HSE gives a (001)-oriented surface of AgAu₈In₂ (space group No. 71) (5.9 Å thick) (remark: doubtful) a density of states within about 0.2 eV of the Fermi level of 0.205 states/eV per atom. HISS predicts that a (101)-oriented surface of B₂Cr₃ (space group No. 127) (8.9 Å thick) has a density of states within about 0.2 eV of the Fermi level of 0.325 states/eV per atom.